Task: estimate the DFT (r2SCAN) result for V3Se4 in P63/m.
Answer: mean Bader basin volume (V) 10.7 Å³ and mean Bader basin volume (Se) 27.5 Å³